Calculated properties

ordered Hf0.5Zr1.5C (R-3m) by r2SCAN => volumetric mass density 7.66 g cm⁻³, E_compound − E_competing phases 7 meV per atom, cohesive energy Ec 7.20 eV per atom, N(EF) 0.30 per eV per atom
ZrTiInN (P63mc) by r2SCAN => volumetric mass density 7.01 g cm⁻³, E_compound − E_competing phases 29 meV per atom, cohesive energy Ec 5.58 eV per atom, N(EF) 0.46 per eV per atom
Ba2InNbO6 (barium indium niobate) (Fm-3m) by r2SCAN => volumetric mass density 6.70 g cm⁻³, E_compound − E_competing phases -61 meV per atom, cohesive energy Ec 5.90 eV per atom
HgSbP (P3m1) by r²SCAN+D4 => volumetric mass density 6.62 g cm⁻³, E_compound − E_competing phases 131 meV per atom